First-principles data

Calculations on a self-adsorbed Mo atom on the (321) plane of body-centred cubic Mo (bulk-truncated surface) with PBEsol + transition-state theory with r2SCAN vibrations (remark: the same calculation in r2SCAN missed its lab check) yield a log10 of the defect diffusion coefficient in cm²/s at 300 °C perpendicular to [1̄11] of -16.1, a lg(δD_s) for surface mass transport across [1̄11] (δD_s in cm³/s, 100 °C) of -39.8, a lg(δD_s) for surface mass transport across [1̄11] (δD_s in cm³/s, 300 °C) of -29.0 and a lg(δD_s) for surface mass transport across [1̄11] (δD_s in cm³/s, 400 °C) of -26.1.
With r2SCAN + transition-state theory with r2SCAN vibrations, we obtain for the lanthanum vacancy defect at the (112)-oriented surface of ThSi₂-type LaSi₂ terminated by silicon atoms (ideal bulk truncation, energetically most favorable termination) (remark: this method missed its lab check on pure metals' adatoms; a lower path may exist; this ideal face wouldn't be stable in equilibrium) a log10 of the defect diffusion coefficient in cm²/s at 300 °C perpendicular to [1̄10] of -17.9, a log₁₀ δD (surface mass transport, cm³/s, 100 °C, across [1̄10], stoichiometric) of -40.6, a log₁₀ δD (surface mass transport, cm³/s, 300 °C, across [1̄10], stoichiometric) of -29.8 and a log₁₀ δD (surface mass transport, cm³/s, 400 °C, across [1̄10], stoichiometric) of -26.8.
With RPBE + transition-state theory with r2SCAN vibrations, we obtain for a silicon-site vacancy in titanium disilicide in Fddd (a shortest, b intermediate, c longest) (remark: the same calculation in r2SCAN missed its lab check on diffusion in compounds) a log10 of the defect diffusion coefficient along the a axis in cm²/s at 300 °C of -6.1.
Calculations on the Al vacancy on Al/Sc-terminated C15 Al2Sc(110) (ideal bulk truncation, energetically most favorable termination) with PBEsol + transition-state theory with r2SCAN vibrations (remark: the same calculation in r2SCAN missed its lab check on pure metals' adatoms; its lowest form is Al vacancy plus Al on Sc's site plus Sc on Al's site; this ideal face wouldn't be stable in equilibrium) yield a log10 of the defect diffusion coefficient in cm²/s at 300 °C perpendicular to [1̄10] of -19.3, a log₁₀ δD (surface mass transport, cm³/s, 100 °C, across [1̄10], stoichiometric) of -48.2, a log₁₀ δD (surface mass transport, cm³/s, 300 °C, across [1̄10], stoichiometric) of -34.1 and a log₁₀ δD (surface mass transport, cm³/s, 400 °C, across [1̄10], stoichiometric) of -30.1.
With r2SCAN + transition-state theory with r2SCAN vibrations, we obtain for a surface Si vacancy on Lu/Si-terminated LuSi(001) (CrB structure) (bulk-truncated surface) (remark: this method missed its lab check on pure metals' adatoms; may include the magnetism of the slab's underside; uses lower magnetic states in which it wasn't relaxed; this ideal face wouldn't be stable in equilibrium) a lg D_defect (D in cm²/s, 300 °C, along [100]) of -13.1, a lg(δD) for surface mass transport parallel to [100], δD in cm³/s, T = 100 °C, stoichiometric crystal of -40.8, a lg(δD) for surface mass transport parallel to [100], δD in cm³/s, T = 300 °C, stoichiometric crystal of -30.0 and a lg(δD) for surface mass transport parallel to [100], δD in cm³/s, T = 400 °C, stoichiometric crystal of -27.0.
Calculations on a surface Si vacancy on Os/Si-terminated OsSi(110) (CsCl structure) (bulk-truncated surface) with RPBE + transition-state theory with r2SCAN vibrations (remark: the same calculation in r2SCAN missed its lab check on pure metals' adatoms; this ideal face wouldn't be stable in equilibrium) yield a lg D_defect (D in cm²/s, 300 °C, along [001]) of -6.7, a lg(δD) for surface mass transport parallel to [001], δD in cm³/s, T = 100 °C, stoichiometric crystal of -47.0, a lg(δD) for surface mass transport parallel to [001], δD in cm³/s, T = 300 °C, stoichiometric crystal of -33.9 and a lg(δD) for surface mass transport parallel to [001], δD in cm³/s, T = 400 °C, stoichiometric crystal of -30.3.
Calculations on Ta on Al's site paired with one Al vacancy in Al3Ta in I4/mmm (D022 structure) with r2SCAN + transition-state theory with r2SCAN vibrations (remark: this method missed its lab check on diffusion in compounds) yield a log10 of the defect diffusion coefficient along the c axis in cm²/s at 300 °C of -18.3.
Calculations on the Si adatom on TaSi₂(112̄0) (C40 structure, Si/Ta termination) (ideal bulk truncation, energetically most favorable termination) with PBEsol + transition-state theory with r2SCAN vibrations (remark: the same calculation in r2SCAN missed its lab check on pure metals' adatoms; this ideal face wouldn't be stable in equilibrium) yield a lg D_defect (D in cm²/s, 300 °C, along [001]) of -13.9.
With PBEsol + transition-state theory with r2SCAN vibrations, we obtain for V_ScV_Al in ScAl in Pm3̄m (remark: the same calculation in r2SCAN missed its lab check on diffusion in compounds) a log10(D_defect / cm² s⁻¹) at 300 °C of -12.3.
With RPBE + transition-state theory with r2SCAN vibrations, we obtain for Si–vacancy pair on the Ni sublattice in dinickel silicide in Pnma (remark: the same calculation in r2SCAN missed its lab check on diffusion in compounds) a log10 of the defect diffusion coefficient along the a axis in cm²/s at 300 °C of -12.7.
With r2SCAN + transition-state theory with r2SCAN vibrations, we obtain for the rhodium vacancy defect at the (011)-oriented surface of MnP-type RhSi terminated by silicon atoms (ideal bulk truncation, energetically most favorable termination) (remark: this method missed its lab check on pure metals' adatoms; a lower path may exist) a lg D_defect (D in cm²/s, 300 °C, along [100]) of -17.6, a lg(δD) for surface mass transport parallel to [100], δD in cm³/s, T = 100 °C, stoichiometric crystal of -53.5, a lg(δD) for surface mass transport parallel to [100], δD in cm³/s, T = 300 °C, stoichiometric crystal of -37.4 and a lg(δD) for surface mass transport parallel to [100], δD in cm³/s, T = 400 °C, stoichiometric crystal of -32.9.
Calculations on V_CuV_Al in Cu₂Al₃ in P3̄m1 with RPBE + transition-state theory with r2SCAN vibrations (remark: the same calculation in r2SCAN missed its lab check on diffusion in compounds; its lowest form is 2 × Cu vacancy plus Cu on Al's site; a lower path may exist) yield a log₁₀(D_d / cm² s⁻¹) of the defect itself at 300 °C, perpendicular to the c axis of -9.3.
With PBEsol + transition-state theory with r2SCAN vibrations, we obtain for the Al₃Sc(211) surface Al vacancy (L12, Al/Sc-terminated) (ideal bulk truncation, energetically most favorable termination) (remark: the same calculation in r2SCAN missed its lab check on pure metals' adatoms) a lg D_defect (D in cm²/s, 300 °C, along [011̄]) of -10.6, a lg(δD) for surface mass transport parallel to [011̄], δD in cm³/s, T = 100 °C, stoichiometric crystal of -33.3, a lg(δD) for surface mass transport parallel to [011̄], δD in cm³/s, T = 300 °C, stoichiometric crystal of -24.7 and a lg(δD) for surface mass transport parallel to [011̄], δD in cm³/s, T = 400 °C, stoichiometric crystal of -22.3.
Calculations on an aluminum-site vacancy in Zr₄Al₃ in P6/mmm with PBEsol + transition-state theory with r2SCAN vibrations (remark: the same calculation in r2SCAN missed its lab check on diffusion in compounds; a lower path may exist) yield a log10 of the defect diffusion coefficient along the c axis in cm²/s at 300 °C of -53.2.
With PBEsol + transition-state theory with r2SCAN vibrations, we obtain for the Al adatom on Al-terminated Cmmm Al2Ti(001) (no reconstruction, termination of lowest surface energy, lattice parameters a < b) (remark: the same calculation in r2SCAN missed its lab check on pure metals' adatoms; this ideal face wouldn't be stable in equilibrium) a lg D_defect (D in cm²/s, 300 °C, along [100]) of -7.6.
With RPBE + transition-state theory with r2SCAN vibrations, we obtain for Si vacancy in ZrSi in Cmcm (remark: the same calculation in r2SCAN missed its lab check on diffusion in compounds) a log10 of the defect diffusion coefficient along the c axis in cm²/s at 300 °C of -9.0.